Calculated properties

With rev-vdW-DF2, we obtain for BH3 on Ru(0001) with every fcc hollow filled by H (0.99 intact molecules per nm²) (remark: a bond of the surface opens) a d_min(H_ads-Ru_surf) of 1.74 angstrom.